[hybrid DFT (HSE06)] YBiO4 (I41/amd): theoretical smallest direct band-gap energy E_g,dir = 0.07 eV
[DFT (r2SCAN)] TiPd8Zn7 (P4/mmm): atomic volume = 14.1 Å3/atom
[DFT (r2SCAN)] CdBe3Te4 (P-43m): D_calc = 5.26 g/cm3, formation energy with respect to competing phases = 65 meV atom⁻¹, E_coh = 3.12 eV per atom
[r2SCAN+rVV10] In4Se3 (R-3m): K_0 = 46 GPa
[r2SCAN+rVV10] KNaAl2Te2S2 (P4212): ΔE_f = -1.12 eV per atom
[r2SCAN+U] triclinic perovskite BiNiO3: modulus of rigidity = 66 GPa, modulus of elasticity in tension = 170 GPa
[DFT (r2SCAN)] HfTa2C2 (R-3m): atomic volume = 13.3 Å3/atom
[DFT (r2SCAN)] Ba2CuNbO6 (Fm-3m): theoretical smallest direct band-gap energy E_g,dir = 1.03 eV